At the r2SCAN with spin–orbit coupling level, holes in Li2Nb4O11 [C2/m] (remark: The holes are so heavy that they may hop rather than move in bands, which the calculation assumes) shows a thermopower S with 1e+18 carriers/cm³ at 300 K of 742 μV/K, a thermopower S with 1e+19 carriers/cm³ at 300 K of 543 μV/K, a thermopower S with 1e+20 carriers/cm³ at 300 K of 343 μV/K and a thermopower S with 1e+21 carriers/cm³ at 300 K of 130 μV/K.
At the r²SCAN level, cubic Mg-Zr-Ir-In compound MgZrIrIn [F-43m] (remark: without LO-TO splitting) shows a highest optical phonon frequency at Γ of 294 cm⁻¹.
According to HSE06, V5S6 [P-31c] has an optical permittivity ε_opt of 15.5, an optical refractive index of 3.94, a birefringence δ of 2.071, a reflectance R (hν < E_g) of 0.354 and an electronic polarisability of 35.6 Å³ per formula unit.
According to HSE06 with spin–orbit coupling, monoclinic Sr2GeTe2S2 [P2_1/m] has an undoped Seebeck coefficient along the best-conducting direction at 600 K of -699 μV/K, an undoped Seebeck coefficient along the best-conducting direction at 900 K of -536 μV/K, an intrinsic thermopower along the second most conductive direction at 600 K of 499 μV/K, an intrinsic thermopower along the second most conductive direction at 900 K of 335 μV/K, an undoped Seebeck coefficient along the third-best conducting direction at 600 K of 196 μV/K and an undoped Seebeck coefficient along the third-best conducting direction at 900 K of 127 μV/K.
At the r2SCAN+rVV10 level, monoclinic tin sulfide (Sn2S3) [P2_1/m] shows a constant-volume specific heat (Cv, 298 K) of 0.347 J g⁻¹ K⁻¹.
According to r²SCAN, trigonal BaAg2MgV2O8 [P-3] has a pressure derivative of the highest mode frequency of 3.0 cm-1/GPa, a −d ln ω_max/d ln V of 0.32, a lowest Grüneisen parameter among modes from 50 cm-1 upward of 0.32 and a bulk modulus B of 91 GPa.
At the r2SCAN with spin–orbit coupling level, orthorhombic CuInTeS [I2_12_12_1] (remark: The undoped crystal's own electrons and holes change the coefficient by 10 μV/K or more up to 10¹⁸ per cm³ at 300 K, up to 10¹⁹ at 600 K and up to 10²⁰ at 900 K, and the second set's often at heavier doping and lower temperature too. Those values, of which some even have their sign reversed, hang on the gap, and on giving electrons and holes the same relaxation time. r2SCAN usually makes a gap too narrow. HSE06 gives these bands a gap of 0.71 eV) shows an intrinsic Seebeck coefficient along the a axis at 300 K of -201 μV/K, an intrinsic Seebeck coefficient along the a axis at 600 K of -117 μV/K, an intrinsic Seebeck coefficient along the a axis at 900 K of -85 μV/K, a Seebeck tensor component S_bb at 300 K without doping of -223 μV/K, a Seebeck tensor component S_bb at 600 K without doping of -122 μV/K and a Seebeck tensor component S_bb at 900 K without doping of -90 μV/K.
According to r²SCAN, Sr2ZnS3 [Pnma] has a Sr a-axis RMS displacement at 298 K of 0.105 Å, an rms displacement of Sr along the b axis at 298 K of 0.091 Å, an rms displacement of Sr along c at 298 K of 0.103 Å, a Zn a-axis RMS displacement at 298 K of 0.097 Å, an rms displacement of Zn along the b axis at 298 K of 0.100 Å and an rms displacement of Zn along c at 298 K of 0.099 Å.